MnGa (space group R-3m), Re substituting for Mn (site 1 of 3), 1 in 13 by hybrid DFT (HSE06) (remark: doubtful: it includes the strain energy of another functional's geometry) => substitution energy -0.8 eV
WMoS3Se (space group Pmc21, No. 26), 2D slab, 3 layers by HSE06+D3 => average nearest-neighbour interatomic distance 2.403 angstrom, distance between the outermost atomic planes 16.04 angstrom, average layer-to-layer distance 6.390 angstrom
PbCO2Cl (space group C2/m, No. 12), P on the C site, 1 in 8 by DFT (LDA) (remark: doubtful: the cell's symmetry or starting geometry may have kept it from a lower structure) => largest local spin magnetic moment μ_spin 0.154 μ_B
Fr2AgBiI6 (space group Fm-3m), Ge substituting for Bi, 1 in 4 by DFT (r2SCAN) => a-axis lattice constant 12.07 angstrom, average distance from the dopant site to its 6 nearest neighbors 2.962 angstrom, lattice volume change on a per-atom basis -2.466 %
(100)-oriented La2Au2Ga surface (space group P4/mbm, No. 127), 3.9 Å film by hybrid DFT (HSE06) (remark: doubtful: it includes the strain energy of another functional's geometry) => surface formation energy 1.0 J/m2
Pt5Cu (space group C2/m), (110) surface, 10.7 Å film by SevenNet-l3i5 (machine-learned potential) => surface formation energy 1.5 J/m2
V2Se3 (space group C2/m, No. 12), 2D slab, 2 layers by SOGGA => work function Φ 4.9 eV
RhNi3Se8 (space group P-3m1, No. 164) by DFT (LDA) (remark: doubtful: it includes the strain energy of another functional's geometry) => ΔHf -0.3 eV atom⁻¹
(110)-oriented Rb2CdZn2O4 surface (space group C2/m, No. 12), 13.1 Å film by N12-SX (remark: doubtful: the cells may differ in a second way, such as a distortion that only some of them made, so their differences needn't come from the stated change) => theoretical Eg (direct) 2.965 eV
delta-Sb2Te, S on the Te site (3-fold site), 1 in 12 by r2SCAN+D3(BJ) (remark: doubtful) => average DOS within approximately ±0.4 eV of the Fermi level 0.155 states/eV per atom
Y2NBi (space group P4/nmm), (100) surface, 9.0 Å film by HSEsol => theoretical Eg (direct) 0.687 eV
Al2GeSiO7 (space group Cc), neutral O vacancy (site 3 of 7), 44-atom cell, from the pure elements by DFT (r2SCAN) => E_f 6.7 eV